According to HSE06, on the structure from r2SCAN+D4, of the electrons alone, at long wavelengths, PtSe2 (space group R-3m) has a HSE06-calculated refractive-index anisotropy Δn of 1.559 and a n_HSE06 of 3.319.

At the HSE06, on the structure from r2SCAN+rVV10, of the electrons alone, at long wavelengths level, irarsite (IrAsS) (space group #198) shows a HSE06-calculated refractive-index anisotropy Δn of 0.000 and a n_HSE06 of 3.540.

At the HSE06, on the structure from r2SCAN+rVV10, of the electrons alone, at long wavelengths level, RhPS (space group #198) shows a HSE06-calculated refractive-index anisotropy Δn of 0.000 and a n_HSE06 of 3.710.

At the HSE06, on the structure from r2SCAN, of the electrons alone, at long wavelengths level, La₃Ge₆N₁₁ (space group #100) shows a HSE06-calculated refractive-index anisotropy Δn of 0.045 and a n_HSE06 of 2.285.